Formula	System	Theory	Remark	Sn 3d ΔBE (initial state, defective minus perfect crystal, 2-atom average at 3.2 Å from the defect center) [eV]	Sn 3d ΔBE (initial state, defective minus perfect crystal, 3-atom average at 3.7 Å from the defect center) [eV]
rutile tin dioxide	Pt_Sn defect, q = 0	r2SCAN	such values missed their lab check, which had only other elements	-0.04	0.00